Calculated properties

Within PBEsol, Al3InP2As2 [Pm] is found to have a bulk modulus B of 74 GPa.
In2AlPSb2 [P3m1] was studied in PBEsol, where its bulk modulus B equals 51 GPa.
Within MACE-MPA-0+D3(BJ) (machine-learned potential), HgSbS3 [P-1] is found to have a bulk modulus B of 28 GPa.
YSc2Al2N5 [R3m] was studied in PET-OMAD-S (machine-learned potential), where its bulk modulus B equals 202 GPa.
Within SevenNet-l3i5 (machine-learned potential), SnGeSi4O12 [C2] is found to have a bulk modulus B of 33 GPa.
CdZn5Se5Te [Cm] was studied in PBEsol, where its bulk modulus B equals 59 GPa.
Within PET-OMat-S (machine-learned potential), ScTi3N4 [R-3m] is found to have a bulk modulus B of 252 GPa.
In5Al2As5Sb2 [R3m] was studied in SevenNet-0 (machine-learned potential), where its bulk modulus B equals 44 GPa.
Within r2SCAN, Lu2SeS [P4/mmm] is found to have a bulk modulus B of 101 GPa.
Within r2SCAN, TaW3C4 [Pm-3m] is found to have a bulk modulus B of 373 GPa.
Nb3CN2 [I4/mmm] was studied in PET-OMat-S (machine-learned potential), where its bulk modulus B equals 274 GPa.
NbMoCN [P3m1] was studied in PBE, where its bulk modulus B equals 324 GPa.